Calculated properties

Formula & Space group & System & Functional & Remark & Result \\
\hline
reaction Rh(Me-amd)(CO)2* → Rh(Me-amd)(CO)* + CO* on Rh(111) precovered with 15.9 Zn per nm² & - & 1.57 nm² cell, Me-amd: N,N'-dimethylacetamidinate & harmonic transition-state theory on RPBE//rev-vdW-DF2 & the barrier may be too high, as the path starts above the reactants' lowest state; may be too fast, as any rise to the separated fragments isn't counted & log10 of the reaction probability per collision from the gas (300 °C) -18.9 \\
near-interface Ga-O bond (regular, non-defective) in SiO2 on polar-face GaN & - & 0.0 Å into the GaN from interface 1, the Ga face, (0001), of GaN against SiO2, total charge 0, reaction: among the atoms of Ga-O + HF, a step that breaks Ga-O, Ga-F and O-H and forms Ga-F, Ga-O and O-H & hybrid DFT (HSE06) & one path at one site in one model; not checked against measurements & energy of the initial state relative to the neutral site alone and HF in the gas -0.88 eV; energy of the final state relative to the neutral site alone and HF in the gas -1.52 eV \\
amorphous In-Ga-Zn-O (In:Ga:Zn = 1:3:2) & - & Zn atom (bonded to 3 O and 1 H; to 4 O without the defect; 1.66 Å from the defect) at an O vacancy holding two H (charge 0; as two H on metals; the missing O was bonded to 2 Ga and 2 Zn; nearest metals Zn at 1.9 Å, Ga at 2.0 Å, Ga at 2.1 Å, Zn at 2.4 Å and Zn at 3.4 Å) & LAK on r2SCAN geometries & such values missed their lab check; a learned potential made the glass & quadrupole coupling C_Q of ⁶⁷Zn -17.3 MHz \\
amorphous Si3N4 surface carrying 4.3 × 10¹⁴ NH2/cm² and 4.3 × 10¹⁴ NH/cm² & - & band of the wag of NH2 bonded to Si (the higher in wavenumber of 2 such; one mode per cell) at the reacting site after the step N-H* + SiMe3(NMe2) → N-SiMe3* + HNMe2, cell area 1.2 nm² & DFT (PBEsol) & such values missed their lab check in r2SCAN+rVV10; one small patch, and a learned potential made the glass; the product may have lower forms & harmonic wavenumber 755 cm-1 \\
indium gallium oxide (amorphous, 1 In per 2 Ga) & - & Ga atom (neighbours O at 1.87, 1.87, 1.87 and 1.99 Å; H at 1.78 Å; nearest metal In at 3.00 Å; 1.78 Å from the defect) at interstitial H (charge -1; as H on metal; nearest metals Ga at 1.8 Å, In at 2.0 Å, In at 2.7 Å, Ga at 3.2 Å and In at 3.4 Å) & HSE06 on r2SCAN geometries & such values missed their lab check; a learned potential made the glass; usually not the lowest form at this charge & quadrupole coupling C_Q of ⁷¹Ga -17.6 MHz; field-gradient asymmetry η 0.18 \\
HfO2 & Pca21 & W on Hf's site, charge -1, spin 3/2, about C1 symmetry, nucleus: Hf with 7 O at 2.05 to 2.27 Å, 3.4 Å from the atom with the most spin & PBEsol on HSE06 geometries & hardly checked against measurements for such a metal; the electron may be partly the host's own; the isotropic part lacks core polarization & isotropic ¹⁷⁷Hf hyperfine coupling a 8.59 MHz; axial ¹⁷⁷Hf hyperfine coupling b (A∥ = a + 2b) 0.23 MHz \\
H3PO4-mediated aqueous Si–O bond hydrolysis in the Si(OH)3-OSi(NH2)3 cluster model of SiO_xN_y & - & explicit solvation by 3 further H2O, 1 mol dm⁻³ etchant, by an associative mechanism & r2SCAN-D4/SMD//B3LYP-D4 & this method missed its lab check; in ωB97M-V/SMD it lies below a neighboring minimum, so is no barrier from that side & Gibbs energy of the second transition state relative to the separated reactants (2 H transfers, 25 °C) 49.8 kJ/mol; Gibbs energy of the third transition state relative to the separated reactants (Si-O breaks, 25 °C) 52.1 kJ/mol \\
the reaction Ti(CH3)Cl3* → Ti(CH3)Cl2* + Cl* on Al-terminated γ-TiAl(110) precovered with 8.8 Cl per nm² & - & 1.37 nm² cell & harmonic transition-state theory on optB88-vdW//rev-vdW-DF2 & the same calculation in rev-vdW-DF2 missed its lab check on clean surfaces' barriers; the surface itself rearranges; the layer rearranges into a lower form than its reference; an adsorbed state may be short-lived; counts from the reactant's rearranged layer; the top may be too high, as its layer is in a higher form than the reactant's; the search may have missed a lower arrangement of the layer; may include a further rebuilding of the surface; the layer is metastable; only an estimate, as no saddle converged; may be too fast, as any rise to the separated fragments isn't counted & log10 of the forward rate constant in s⁻¹ (200 °C) -22.3; log10 of the forward rate constant in s⁻¹ (300 °C) -16.7; log10 of the forward rate constant in s⁻¹ (400 °C) -12.7 \\
interstitial H atom at the commensurate interface between the Si-terminated (111) surfaces of NiSi2 and 3C-SiC & - & most stable interstitial site that displaces no host atom, one solute atom per 1.13 nm², matched at 9:13 surface cells, rotated by 13.9°, SiC strained by 2.9% and 2.9% & DFT (r2SCAN) & not checked against measurements; an idealized interface, with no sites tried inside the SiC & segregation energy from an interstitial site in bulk NiSi2 (negative if bound) -1.31 eV \\
uncoated rutile-phase SnO2(110) & - & ordered monolayer of the carboxylic acid C12H24O3 (R-COOH → RCOO* + H*, R = 11-hydroxyundecyl, H* on a surface anion) & BEEF-vdW on rev-vdW-DF2 geometries & not checked against measurements; sensitive to the slab's thickness; a small difference, which magnifies errors; at one density or more, not every molecule is bonded to the surface; at one density or more, protons moved, so the layer isn't quite the equation's product & reaction energy per added molecule (on going from 3.11 to 4.66 per nm², negative if favourable) -1.2 eV \\
Sn-doped Σ3 (111)[1-10] coherent twin grain boundary of fcc Ir & - & substitutional at Ir site, 5.21 solute atoms/nm² & r2SCAN + Landauer transport & this method missed its lab check on pure metals' clean boundaries; may not be converged & specific resistance added to the clean boundary's 0.444 fΩ m²; specific resistance 0.542 fΩ m²; mean electron reflection probability 50.7 %; Landauer conductance per area 0.9346 ×10¹⁵ S/m² \\
hydrogenated amorphous Si network (H12Si108) in which 10% of the atoms are H & - & reaction Si-Si + H2S → Si-SH + H-Si of one molecule with one Si-Si bond, lowest value found among bonds of this type & r2SCAN on r2SCAN+rVV10 geometries & the same calculation in r2SCAN+rVV10 missed its lab check on reaction energies; a learned potential made the glass; some cells of the glass have a lower form; includes a settling of the glass itself & reaction energy (from the free gas and the empty glass, negative if favourable) -1.64 eV \\